Calculated properties

A Pt-on-Si substitution in 4H-SiC (4H polytype, charge -2, spin 1, on the hexagonal site of Si, about C3v symmetry, nucleus: C with 4 Si at 1.87 to 1.90 Å, 4.78 Å from the atom with the most spin, mean of 6 alike) was studied in HSE06 (remark: the ground state is unsure), where its ¹³C hyperfine A-tensor eigenvalue closest to zero equals 8.08 MHz, its A(¹³C) principal value (second largest in magnitude) equals 8.14 MHz, its A(¹³C) principal value (largest in magnitude) equals 12.3 MHz and its core spin-polarisation contribution to the ¹³C Fermi contact term equals -1.29 MHz.
Within HSE06, substitutional Si next to substitutional N in diamond (C) (charge 0, spin 1/2, about Cs symmetry, nucleus: C with 3 C at 1.48 to 1.49 Å, with the most spin) is found to have a ¹³C hyperfine A-tensor eigenvalue closest to zero of 115 MHz, an A(¹³C) principal value (second largest in magnitude) of 115 MHz, an A(¹³C) principal value (largest in magnitude) of 324 MHz and a core spin-polarisation contribution to the ¹³C Fermi contact term of -83.3 MHz.